compound  symmetry  system  theory  transition level above valence band (-1/-2) [eV]  transition level below conduction band (-1/-2) [eV]
monoclinic HfO2  P21/c  In on Hf's site next to a vacancy of O, on the O site with 3 Hf neighbours at a mean 2.08 Å, net spin 0 μB at charge -1 and 1 μB at charge -2  HSE06  5.48  0.24